* MnPo2 (No. 164): r2SCAN with spin-orbit coupling in second variation r2SCAN m_orb at the site with the largest local moment 0.134 μB
* Mn2GaPo (I4/mmm): r2SCAN with spin-orbit coupling in second variation r2SCAN m_orb at the site with the largest local moment 0.054 μB